| Compound | Symmetry | Method | Remark | ΔE_mix vs. R3c SbInS3 and R3c SbGaS3 [meV per atom] |
|---|---|---|---|---|
| ordered SbIn0.5Ga0.5S3 | R3, No. 146 | PET-OMat-S (machine-learned potential) | doubtful: the cell and its end members may not have kept one structure | 4.980 |